| crystal | symmetry | case | method | remark | result |
|---|---|---|---|---|---|
| reaction Ru(C2H5)Cp(CO)2* → Ru(CH3CH)Cp(CO)2* + H* on Ru(10-15) precovered with 8.9 O per nm² | - | surface cell area 1.69 nm² | harmonic transition-state theory on rev-vdW-DF2 | this method missed its lab check on clean surfaces' barriers; the layer has a lower arrangement that the search missed; the layer rearranges into a higher form than its reference, and a lower one may exist; the search may have missed a lower arrangement of the layer; any barrier to entering the layer is left out; may be too fast, as any rise to the separated fragments isn't counted | log10 of the unblocked reaction probability per gas-surface encounter at 300 °C (no blocking by the layer) 0.0 |
| beta-ZrF4 (100) | - | reaction Zr* + 4 F* + NMe3(g) → Zr vacancy + ZrF4(NMe3)(g) at a top Zr atom (originally bonded to 6 F), 1.54 nm² surface cell | HSE06-D3(BJ)//r2SCAN+rVV10 | not checked against measurements | overall reaction energy, normalised to the number of atoms removed 1.99 eV |
| C (carbon) | Fd-3m | (Al_{C}–N_{C}) defect complex, charge +1, spin 1/2, about Cs symmetry, nucleus: Al with 1 N at 1.76 Å and 3 C at 1.76 to 1.80 Å, part of the defect, 1.79 Å from the atom with the most spin | HSE06 | probably depends on the cell's size | ²⁷Al CQ -17.2 MHz; nuclear quadrupole coupling asymmetry η 0.18; spin density integrated over the atom's Voronoi cell 0.051 electrons; s-orbital spin population in the atom's PAW sphere -0.004 electrons; atomic p spin population ρp (PAW sphere) 0.051 electrons; d-orbital spin population in the atom's PAW sphere 0.022 electrons |
| α-cristobalite SiO2(101) with 4.9 single silanols per nm² | - | band of the Si-O stretch of OH bonded to Si (mixed with the rock of CH3 bonded to C; motion of the slab's own bonds; the higher in wavenumber of 2 such; 2 modes per cell) at the reacting site after the step O-SiMe3* + ZnEt2 → O-ZnEt* + SiMe3Et (earlier: SiMe3(NMe2) binds at O-H and loses NMe2 as HNMe2), 1.6 nm² cell | rev-vdW-DF2 | the product may have lower forms | avg. bond length (stretching bonds) 1.643 Å |
| NH3-assisted hydrolysis of the Si–O bond at Si(OH)2-O in ring Si(OH)2O(SiH2O)2, a cluster model of strained SiO2, in aqueous solution | - | 3 additional explicit water molecules, 1 M etchant, associative mechanism | ωB97M-V/C-PCM//B3LYP-D4 | this method missed its lab check | ΔG of the reactant complex vs. separated reactants (25 °C) 23.9 kJ/mol; ΔG_TS1 referenced to the separate reactants (Si–O bond making and H transfer, T = 25 °C) 56.4 kJ/mol; ΔG of the adduct intermediate with respect to the separate reactants at 25 °C 39.2 kJ/mol; ΔG‡(TS2) with respect to the separated reactants for Si–O bond scission at 25 °C 53.0 kJ/mol; relative Gibbs energy of the post-reaction complex (25 °C, separated reactants as zero) 14.7 kJ/mol |
| AlInP2 | P-4m2 | Fe_{i} defect | r2SCAN with HSE06 band edges | a lower state may be missing | lowest stable charge state 0.00 e |
| *CH3CH2I → *CH2CH2I + *H on Ir(111) predosed with iodine to 4.8 atoms nm⁻² | - | surface cell area 1.03 nm² | harmonic transition-state theory on rev-vdW-DF2 | this method missed its lab check on clean surfaces' barriers; the layer rearranges into a higher form than its reference, and a lower one may exist | log₁₀ of the forward rate constant kf (s⁻¹) at 200 °C 3.2; log₁₀ of the forward rate constant kf (s⁻¹) at 300 °C 4.7; log₁₀ of the forward rate constant kf (s⁻¹) at 400 °C 5.8; log10 of the site-normalized backward rate constant in s⁻¹ at unit coverages, 300 °C 5.3; log10 of the unblocked reaction probability per gas-surface encounter at 300 °C (no blocking by the layer) -7.2 |
| monoclinic hafnia | - | (Ta_{Hf}–N_{i}) defect complex, charge -3, spin 1/2, about C1 symmetry, nucleus: Ta with 6 O at 1.98 to 2.33 Å and 1 N at 2.10 Å, part of the defect and with the most spin | DD-PBE0 on HSE06 geometries | transition-metal guests' couplings missed their lab check; the orbital term is left out, and may be large; the isotropic part lacks core polarization | tantalum-181 axial hyperfine constant (A∥ − a)/2 54.5 MHz |
| amorphous phase of In-Ga-Zn-O with 1:3:6 cation stoichiometry | - | Zn atom (bonded to 4 O; 2.74 Å from the defect) at interstitial H (charge -1; as H on metal; nearest metals Zn at 1.6 Å, Zn at 1.9 Å, Zn at 2.7 Å, Ga at 2.9 Å and Zn at 3.3 Å) | LAK on r2SCAN geometries | such values missed their lab check; a learned potential made the glass; usually not the lowest form at this charge; includes a lasting rearrangement of the glass | ⁶⁷Zn NMR quadrupolar coupling parameter C_Q 19.2 MHz |
| reaction Al(CH3CH(CH2)CH3)3I* + ZrI3* → Al(CH3CH(CH2)CH3)2I* + Zr(CH3CH(CH2)CH3)I3* on Al-terminated D023-ZrAl3(110) | - | - | optB88-vdW//rev-vdW-DF2 | the same calculation in rev-vdW-DF2 missed its lab check; an adsorbate has partly split | activation energy relative to the separately adsorbed reactants 1.18 eV |
| bixbyite yttria | - | (F_{O}–Hf_{Y}) defect complex, charge -1, spin 1/2, on the Y site with 6 O at a mean 2.28 Å, about C1 symmetry, nucleus: Y with 6 O at 2.24 to 2.39 Å, 3.77 Å from the atom with the most spin | r2SCAN on HSE06 geometries | hardly checked against measurements for such a metal; the orbital term is left out, and may be large; the isotropic part lacks core polarization | isotropic HFCC of ⁸⁹Y -23.9 MHz; axial component b of the ⁸⁹Y hyperfine tensor (where A∥ = a + 2b) -3.22 MHz |
| rutile magnesium fluoride | P42/mnm | Br_{F} defect, chemical potentials referenced to the elemental phases | HSE06 | not checked against measurements | defect formation energy ΔHD,q (q = 0, EF = EV) 5.55 eV |
| a free-standing (011) film of 8 cation layers cut from monoclinic (P21/c) Hf0.5Zr0.5O2 | - | Hf and Zr in alternate planes, with 1 × (O added as a peroxide) on each face per 38 Å² cell | r2SCAN on r2SCAN+rVV10 geometries | not checked against measurements | surface energy (mean of both faces, relative to the crystal and free O2 at 0 K) 1.7 J m-2; E_rel w.r.t. monoclinic P21/c bulk and O2(g) at 0 K 503.5 meV per cation; reaction energy per O added to the bare film as a peroxide from O2 (negative if favourable) 0.118 eV; unsigned vacuum potential jump ΔV_vac between opposite faces 0.14 eV |
| clean (101) surface of anatase TiO2 | - | reaction Ti* + 4 CH3COOH(g) → Ti vacancy holding 4 H + Ti(CH3COO)4(g) at a top Ti atom (originally bonded to 5 O), 1.55 nm² surface cell | r2SCAN+rVV10 | this method missed its lab check on which materials etch; the last uptake includes an O atom's return to its site | overall reaction energy, normalised to the number of atoms removed -1.22 eV |
| N migration toward the Al-terminated (100) face of NiAl from below | - | 1.5 N nm⁻², initial state: lowest-energy site 2.15–4.3 Å deep, final state: lowest-energy site ≤ 2.15 Å deep | rev-vdW-DF2 | not checked against measurements; run without spin, though it may be magnetic | ZPE-uncorrected overall barrier 0.38 eV; zero-point energy (ZPE) contribution to the activation barrier -0.01 eV; frequency prefactor evaluated at 300 °C 6.7e+12 s⁻¹ |
| vacuum-separated HfO2 (001) slab containing 6 cation planes and constructed from the antipolar orthorhombic structure (space group Pbca) | - | indices based on a 10.0 × 5.2 × 5.0 Å cell, adsorbate-free, 1 Si on the Hf sublattice per 52 Å² cell, dopants in the second cation plane from the surface | PBEsol on r2SCAN+rVV10 geometries | the same calculation in r2SCAN+rVV10 missed its lab check; includes a lasting rearrangement of the host | energy of segregation from the middle of the slab (negative if exothermic) -1.541 eV per Si |